DFT results

clean α-Al$_2$O$_3$(0001), ligand transfer O* + Hacac → O-H* + acac*, which hands acac to a top Al atom (originally bonded to 3 O), 1.37 nm² cell
functional: ωB97M-V//r2SCAN+rVV10
remark: not checked against measurements
E$_{ads}$ before reaction (negative = bound): -2.16 eV
reaction energy relative to the separated reactants: -3.15 eV